Calculated properties

At the EV93 level, a neutral missing Zr atom (V_Zr) in a sheet of Te3Zr (simulation box of 32 atoms) (remark: doubtful) shows a work function Φ of 4.52 eV. At the rev-vdW-DF2 level, the (100) surface of WRhPtNi (space group I-4m2) (7.6 Å film) shows a work function Φ of 5.30 eV. According to HSE06, the (010) surface of AgIn5 (space group Cmmm, #65) (6.5 Å thin film) (remark: doubtful) has a work function Φ of 4.23 eV. According to PBEsol, the (101) surface of Fe2MnNi3 (space group P4/mmm, #123) (9.5 Å thin film) has a work function Φ of 4.42 eV. According to r²SCAN, the (001) surface of Cu2Al (space group Cmcm) (8.5 Å film) has a work function Φ of 4.77 eV. At the PBEsol level, a (010) film of RuTa (ca. 10 Å thick, outermost ruthenium exchanged for copper) shows a work function Φ of 4.65 eV. At the HISS+SOC level, the (100) surface of AgAuHf (space group P4/nmm, #129) (5.1 Å thin film) shows a work function Φ of 3.89 eV. According to r²SCAN, a (110) film of RhRuTiZn (around 9 Å in thickness) has a work function Φ of 4.64 eV.